Calculated properties

r²SCAN predicts that BaSrCa2Zn in P4/mmm has a net spin moment of 0.06 μ_B/atom.
r2SCAN+U predicts that Mn3CaO6 in Cmc21, #36 has a net spin moment of 1.10 μ_B/atom.
r2SCAN+rVV10 gives CePb2NaS4 in P2/m, #10 a net spin moment of 0.00 μ_B/atom.
r²SCAN predicts that ReTl2RbF8 in P2/m, #10 has a net spin moment of 0.00 μ_B/atom.
r2SCAN+rVV10 gives RuTl2Br6 in C2/m, #12 a net spin moment of 0.00 μ_B/atom.
r2SCAN+rVV10 predicts that CdCeRbS3 in Cmcm, #63 has a net spin moment of 0.00 μ_B/atom.
r2SCAN+U gives MnP4O12 in Pbcn, #60 a net spin moment of 0.18 μ_B/atom.
r²SCAN gives Au4MnSc in P4/mmm, #123 a net spin moment of 0.00 μ_B/atom.